First-principles data

1. CaFe2O4-type BaLa2O4, O_i center, in the growth that favours it most: r2SCAN with HSE06 band edges (remark: further charges may be stable) formation energy with Fermi level at valence band top (charge 0) 1.14 eV, formation energy with Fermi level at valence band top (charge -1) 3.22 eV, formation energy with Fermi level at valence band top (charge -2) 5.25 eV
2. wurtzite BeSe, Be_i center, in the growth that favours it most: r2SCAN with HSE06 band edges formation energy with Fermi level at valence band top (charge +2) 0.36 eV, formation energy with Fermi level at valence band top (charge +1) 1.98 eV, formation energy with Fermi level at valence band top (charge 0) 4.40 eV, formation energy with Fermi level at valence band top (charge -1) 7.91 eV, formation energy with Fermi level at valence band top (charge -2) 11.44 eV, formation energy with Fermi level at valence band top (charge -3) 15.64 eV